Task: estimate the r2SCAN result for V5Ru in Cmmm (-0.75% (100) biaxial strain).
Answer: a 4.269 Å, b-axis lattice constant 8.878 Å, cell length c 4.136 Å, density ρ 7.538 g/cm³, average nearest-neighbour interatomic distance 2.538 Å and minimum first-shell coordination distance d_min of V 2.526 Å

Task: estimate the r2SCAN result for Ag2CdGeSe2Te2 in C2 (ε_[010] = -1%, uniaxial).
Answer: a 13.82 Å, b-axis lattice constant 6.071 Å, cell length c 6.133 Å, density ρ 5.803 g/cm³, average nearest-neighbour interatomic distance 2.548 Å and minimum first-shell coordination distance d_min of Te 2.614 Å

Task: estimate the r2SCAN result for ZrTi2AgN in P4/mmm.
Answer: a 4.154 Å, cell length c 4.448 Å, density ρ 6.681 g/cm³, average nearest-neighbour interatomic distance 2.279 Å and average nearest-neighbor distance around Ag (CN = 12) 3.008 Å

Task: estimate the r2SCAN result for Li2BaTiO4 in I-42m (ε_[001] = -0.75%, uniaxial).
Answer: a 5.449 Å, cell length c 7.131 Å, density ρ 4.126 g/cm³, average nearest-neighbour interatomic distance 1.995 Å, minimum first-shell coordination distance d_min of O 1.826 Å and largest O–ligand distance in the first coordination shell 1.826 Å